Calculated properties

Sc3Ni2Zn [#123], (100)-plane biaxial strain: +2.4% / GGA-PBEsol / lowest optical phonon at the zone centre (negative if imaginary): 91.42 cm⁻¹
SrAgGaN [P4/nmm] / GGA-PBEsol (remark: without LO-TO splitting) / highest zone-center phonon frequency: 734 cm⁻¹
NbFePtPd [#119], cell parameters taken from VFePtPd / GGA-PBEsol / density of states within about 0.2 eV of the Fermi level: 0.999 states/eV per atom / mean Fermi velocity: 2.782 10⁵ m/s / spin polarisation near the Fermi level: -59.60 % / largest spin moment on one atom: 1.878 μB
RuW3CN3 [Amm2] / r²SCAN / density of states within about 0.2 eV of the Fermi level: 0.431 states/eV per atom
GaBP2 [#115], +1% uniaxial strain parallel to [001] / r²SCAN / mean transverse strain: -0.244 %
Ca4MgTe5 [#71], (001)-plane biaxial strain: -1% / GGA-PBEsol / lowest optical phonon at the zone centre (negative if imaginary): 52.61 cm⁻¹ / mean electronic relative permittivity: 7.293 / long-wavelength refractive index (mean over directions): 2.701
Ti2BTe [R-3m] / PET-OMat-S (machine-learned potential) / lowest optical phonon at the zone centre (negative if imaginary): 123.3 cm⁻¹
PbBe3TeSSe2 [#8] / r²SCAN / static dielectric constant: 13
Ni3In2Ge [P6/mmm], -1.6% biaxial strain in the (11-20) plane / r²SCAN / lowest optical phonon at the zone centre (negative if imaginary): -46.26 cm⁻¹
Sn2Si7C [#160], (0001)-plane biaxial strain: +1.5% / r²SCAN (remark: without LO-TO splitting) / highest zone-center phonon frequency: 721 cm⁻¹
K2CaTiS4 [#10] / PET-OMat-S (machine-learned potential) / formation energy: -1.5 eV per atom
Ca2OBrI [#12] / r²SCAN / static dielectric constant: 7
ZnCN2 [#166] / vdW-DF-cx / elastic constant C33: 405.3 GPa / elastic constant C44: 4.60 GPa / Poisson's ratio (Hill average): 0.399
Ba2LiAuAs2 [P-6m2], +2% biaxial strain in the (10-10) plane / PET-OMat-S (machine-learned potential) / volume: 29 Å³ per atom
double perovskite Sr2AlTaO6, +2.4% uniaxial strain parallel to [001] / r²SCAN / lowest optical phonon at the zone centre (negative if imaginary): -40.57 cm⁻¹
Ag4TiS4 [#121] / GGA-PBEsol / elastic constant C33: 55.76 GPa / elastic constant C44: 7.57 GPa / highest zone-centre vibration of the computed cell: 387.1 cm⁻¹ / Poisson's ratio (Hill average): 0.381 / longitudinal speed of sound in a polycrystal: 3.779 km/s / transverse speed of sound in a polycrystal: 1.655 km/s